Computed values

At the DFT (PBEsol) level, Al7P3As2Sb2 (space group R3m) shows a lowest optical phonon at the zone centre (negative if imaginary) of 34.73 cm⁻¹.